{"formula": "LaYSbO2", "sg": "I4mm", "xc": "DFT-HSE06", "density of electronic states g(E) within roughly 0.2 eV on either side of the Fermi level [states/eV per atom]": 0.131}
{"formula": "Y3GaSe2", "sg": "No. 71", "case": "-2% biaxial strain in the (001) plane", "xc": "MS-B86bl", "density of electronic states g(E) within roughly 0.2 eV on either side of the Fermi level [states/eV per atom]": 0.200}
{"formula": "VRu3", "sg": "No. 194", "xc": "DFT-HSE06", "density of electronic states g(E) within roughly 0.2 eV on either side of the Fermi level [states/eV per atom]": 1.068}
{"formula": "palladium(II,IV) fluoride (PdF3)", "sg": "No. 167", "xc": "TPSS", "density of electronic states g(E) within roughly 0.2 eV on either side of the Fermi level [states/eV per atom]": 0.618}
{"formula": "ZrRhPdAu", "sg": "No. 47", "xc": "vdW-DF-cx", "density of electronic states g(E) within roughly 0.2 eV on either side of the Fermi level [states/eV per atom]": 0.218, "mean Fermi speed [10⁵ m/s]": 3.455}
{"formula": "VGe", "sg": "No. 198", "xc": "DFT-HSE06", "density of electronic states g(E) within roughly 0.2 eV on either side of the Fermi level [states/eV per atom]": 0.317}
{"formula": "Co3GeAl2", "sg": "No. 123", "xc": "DFT-HSE06", "density of electronic states g(E) within roughly 0.2 eV on either side of the Fermi level [states/eV per atom]": 0.264, "spin polarisation in the vicinity of the Fermi level [%]": 1.95, "maximum atom-resolved spin moment [Bohr magnetons]": 0.975}
{"formula": "Hf3TiCN3", "sg": "No. 123", "xc": "HISS", "density of electronic states g(E) within roughly 0.2 eV on either side of the Fermi level [states/eV per atom]": 0.244}
{"formula": "In2AlP2As", "sg": "No. 164", "xc": "DFT-HSE06", "density of electronic states g(E) within roughly 0.2 eV on either side of the Fermi level [states/eV per atom]": 0.318, "Hill-averaged shear modulus GH [GPa]": 18.69, "aggregate Young's modulus Y (VRH) [GPa]": 52.36, "second-order elastic constant C11 [GPa]": 131.9, "second-order elastic constant C12 [GPa]": 70.50, "second-order elastic constant C13 [GPa]": 64.58}
{"formula": "TaMo2", "sg": "No. 227", "xc": "DFT (LDA)", "density of electronic states g(E) within roughly 0.2 eV on either side of the Fermi level [states/eV per atom]": 1.093}
{"formula": "Pd5Tl", "sg": "No. 65", "xc": "DFT-PBEsol", "density of electronic states g(E) within roughly 0.2 eV on either side of the Fermi level [states/eV per atom]": 0.976, "Hill-averaged shear modulus GH [GPa]": 47.92, "aggregate Young's modulus Y (VRH) [GPa]": 131.9, "Voigt-Reuss-Hill Poisson ratio ν_VRH": 0.376, "polycrystalline longitudinal elastic wave velocity vl [km/s]": 4.290, "speed of sound (shear waves, polycrystal) [km/s]": 1.912}
{"formula": "SrPt2Hg3", "sg": "No. 191", "case": "+3.38% shear strain between [0001] and [11-20]", "xc": "DFT-PBEsol", "density of electronic states g(E) within roughly 0.2 eV on either side of the Fermi level [states/eV per atom]": 0.408, "strain energy per atom [meV/atom]": 2.938, "shearing stress [GPa]": 1.252}
{"formula": "plutonium trichloride (PuCl3)", "sg": "No. 176", "xc": "SOGGA", "remark": "doubtful", "density of electronic states g(E) within roughly 0.2 eV on either side of the Fermi level [states/eV per atom]": 2.190, "spin polarisation in the vicinity of the Fermi level [%]": 100}
{"formula": "KBaSc2O6", "sg": "No. 123", "xc": "DFT-r2SCAN", "density of electronic states g(E) within roughly 0.2 eV on either side of the Fermi level [states/eV per atom]": 1.320}
{"formula": "PtIn4", "sg": "No. 221", "case": "on the lattice of CoIn4", "xc": "DFT-HSE06", "density of electronic states g(E) within roughly 0.2 eV on either side of the Fermi level [states/eV per atom]": 0.373}
{"formula": "AlNiCu", "sg": "No. 74", "xc": "r²SCAN+rVV10", "density of electronic states g(E) within roughly 0.2 eV on either side of the Fermi level [states/eV per atom]": 0.478}
{"formula": "Pt5InGe", "sg": "P4/mmm", "xc": "AM05", "density of electronic states g(E) within roughly 0.2 eV on either side of the Fermi level [states/eV per atom]": 0.463}
{"formula": "MoCu", "sg": "No. 123", "case": "on the lattice of MoIr", "xc": "DFT-PBEsol", "density of electronic states g(E) within roughly 0.2 eV on either side of the Fermi level [states/eV per atom]": 0.883, "mean Fermi speed [10⁵ m/s]": 4.621}
{"formula": "Ra2YMoO6", "sg": "Fm-3m", "case": "+0.75% biaxial strain in the (001) plane", "xc": "DFT-HSE06", "density of electronic states g(E) within roughly 0.2 eV on either side of the Fermi level [states/eV per atom]": 0.328, "strain energy per atom [meV/atom]": 1.622, "mean in-plane stress σ∥ (positive = tensile) [GPa]": 2.207}
{"formula": "HfPdCuIn", "sg": "No. 216", "case": "+4.5% biaxial strain in the (110) plane, other dimensions held", "xc": "DFT-HSE06", "density of electronic states g(E) within roughly 0.2 eV on either side of the Fermi level [states/eV per atom]": 0.322, "mean Fermi speed [10⁵ m/s]": 5.995, "strain energy per atom [meV/atom]": 60.55, "mean in-plane stress σ∥ (positive = tensile) [GPa]": 11.28}
{"formula": "LaAg2Al2", "sg": "No. 139", "case": "at 1.5 GPa", "xc": "DFT-HSE06", "density of electronic states g(E) within roughly 0.2 eV on either side of the Fermi level [states/eV per atom]": 0.441}
{"formula": "Ba2AlAu", "sg": "No. 156", "xc": "DFT-PBEsol", "density of electronic states g(E) within roughly 0.2 eV on either side of the Fermi level [states/eV per atom]": 1.136, "mean Fermi speed [10⁵ m/s]": 2.488, "Hill-averaged shear modulus GH [GPa]": 3.01, "aggregate Young's modulus Y (VRH) [GPa]": 8.50, "second-order elastic constant C11 [GPa]": 25.98, "second-order elastic constant C12 [GPa]": 20.96}
{"formula": "VRhSb", "sg": "No. 216", "case": "at 2.5 GPa", "xc": "DFT-HSE06", "density of electronic states g(E) within roughly 0.2 eV on either side of the Fermi level [states/eV per atom]": 0.510, "spin polarisation in the vicinity of the Fermi level [%]": 23.53, "maximum atom-resolved spin moment [Bohr magnetons]": 1.811}
{"formula": "TaNbCN", "sg": "R3m", "xc": "LDA (VWN)", "density of electronic states g(E) within roughly 0.2 eV on either side of the Fermi level [states/eV per atom]": 0.286, "mean Fermi speed [10⁵ m/s]": 7.712}